Simulation summary

With r2SCAN, we obtain for orthorhombic Nb2Ru4CuAl3 in Amm2 (+0.8% biaxial strain in the (010) plane) a maximum first-shell Ru–neighbour separation r_max of 3.134 Å and an ε_⊥ (normal to the (010) plane) of -0.717 %.
With PBEsol, we obtain for orthorhombic WRuO4 in Cmmm (+2% biaxial strain in the (010) plane) a maximum first-shell Ru–neighbour separation r_max of 2.056 Å and an ε_⊥ (normal to the (010) plane) of -0.772 %.
With PBE, we obtain for monoclinic RuMn3O8 in Pm (-0.8% uniaxial strain along [100]) (remark: not the ground state; doubtful) a maximum first-shell Ru–neighbour separation r_max of 2.015 Å and a mean ε_trans of 0.298 %.
Calculations on orthorhombic Ru2NiAl3 in Cmmm (+1.5% biaxial strain in the (001) plane) with PBEsol yield a maximum first-shell Ru–neighbour separation r_max of 3.049 Å and an ε_⊥ (normal to the (001) plane) of -1.062 %.
Calculations on orthorhombic RuTiS4 in Cmmm (at 2.5 GPa) with PBEsol yield a maximum first-shell Ru–neighbour separation r_max of 2.329 Å and a (V − V_0)/V_0 of -2.024 %.
Calculations on monoclinic TiRuNi2Si8 in P2/m (at 2 GPa) with r2SCAN yield a maximum first-shell Ru–neighbour separation r_max of 2.662 Å and a (V − V_0)/V_0 of -1.255 %.
Calculations on triclinic Ba2LaRuO6 in P-1 (+1% uniaxial strain along [100]) with PBEsol yield a maximum first-shell Ru–neighbour separation r_max of 1.955 Å and a mean ε_trans of -0.454 %.
With r2SCAN, we obtain for orthorhombic TaRuIrCo in Pmmm a maximum first-shell Ru–neighbour separation r_max of 2.707 Å.
With PBEsol, we obtain for monoclinic ordered RuGe0.5Si0.5 in P21 (+1.6% uniaxial strain along [001]) a maximum first-shell Ru–neighbour separation r_max of 2.950 Å and a mean ε_trans of -0.564 %.
Calculations on Ta2Ru2IrCo3 in C2/m (-1.5% biaxial strain in the (001) plane) with PBEsol yield a maximum first-shell Ru–neighbour separation r_max of 2.665 Å and an ε_⊥ (normal to the (001) plane) of 0.849 %.
Calculations on orthorhombic PbBi2RuO6 in Pmm2 with r2SCAN yield a maximum first-shell Ru–neighbour separation r_max of 2.068 Å.
Calculations on monoclinic TiTa5Ru6 in P2/m (-2% biaxial strain in the (010) plane) with r2SCAN yield a maximum first-shell Ru–neighbour separation r_max of 3.080 Å and an ε_⊥ (normal to the (010) plane) of 2.024 %.
With PBE, we obtain for orthorhombic Hf3Ru2CoAs3 in Amm2 (-0.75% biaxial strain in the (001) plane) a maximum first-shell Ru–neighbour separation r_max of 3.058 Å and an ε_⊥ (normal to the (001) plane) of 0.733 %.
Calculations on orthorhombic NbRu3O8 in Cmmm with PBE yield a maximum first-shell Ru–neighbour separation r_max of 2.031 Å.
With PBEsol, we obtain for orthorhombic Ti2TaRu3 in Cmmm a maximum first-shell Ru–neighbour separation r_max of 2.682 Å.
With r2SCAN, we obtain for Ru5Pt in Pmmn a maximum first-shell Ru–neighbour separation r_max of 2.731 Å.
With PBEsol, we obtain for orthorhombic V3RuCo2Si3 in Imm2 (+1.2% biaxial strain in the (001) plane) a maximum first-shell Ru–neighbour separation r_max of 2.511 Å and an ε_⊥ (normal to the (001) plane) of -1.153 %.
With PBEsol, we obtain for RuNiGe2 in P21 (-2.4% biaxial strain in the (010) plane) a maximum first-shell Ru–neighbour separation r_max of 3.008 Å and an ε_⊥ (normal to the (010) plane) of 3.239 %.
Calculations on orthorhombic GdLaRu4Si4 in Cmmm with PBEsol yield a maximum first-shell Ru–neighbour separation r_max of 2.374 Å.
With r2SCAN, we obtain for RuWO5 in Amm2 (+1.5% biaxial strain in the (010) plane) a maximum first-shell Ru–neighbour separation r_max of 2.125 Å and an ε_⊥ (normal to the (010) plane) of -0.649 %.
Calculations on orthorhombic RuNbO4 in Cmmm (+1.2% uniaxial strain along [010]) with PBEsol yield a maximum first-shell Ru–neighbour separation r_max of 2.028 Å and a mean ε_trans of -0.191 %.
Calculations on orthorhombic Ru2IrAg in Pmm2 (-1% biaxial strain in the (001) plane) with PBEsol yield a maximum first-shell Ru–neighbour separation r_max of 2.900 Å and an ε_⊥ (normal to the (001) plane) of 0.987 %.
With r2SCAN, we obtain for orthorhombic WRu3O8 in Pmmm a maximum first-shell Ru–neighbour separation r_max of 2.020 Å.
With r2SCAN, we obtain for orthorhombic Mo2RuCuAl8 in Pmm2 (+1% biaxial strain in the (001) plane) a maximum first-shell Ru–neighbour separation r_max of 2.809 Å and an ε_⊥ (normal to the (001) plane) of -0.406 %.